{"compound": "hexagonal GaTe", "space_group": "P63/mmc", "system": "Lu substituting for Te, 25% Lu", "method": "rev-vdW-DF2", "mean density of states in a window of roughly ±0.4 eV centred on EF [states/eV per atom]": 0.421}